CrIn (Fd-3m)
functional: SevenNet-0 (machine-learned potential)
cell volume per atom: 18.3 Å³ per atom

Hf2TaFe4Ge4 (No. 71)
functional: r2SCAN
remark: doubtful
cell volume per atom: 15.0 Å³ per atom

Ni6CuGe (P-6m2)
functional: PBEsol
cell volume per atom: 10.8 Å³ per atom

Cs2Sr2PAs (No. 99), -0.75% biaxial strain in the (001) plane
functional: PET-OMAD-S (machine-learned potential)
cell volume per atom: 38.2 Å³ per atom